Simulation summary

CaBi6V4O20 (space group P-1), fluorine-on-oxygen substitution, crystallographic site 2i, (x, y, z) = (0.25, 0.19, 0.76) by r²SCAN with HSE06 band edges → unpaired-spin count for q = +1 0.00, unpaired-spin count for q = 0 1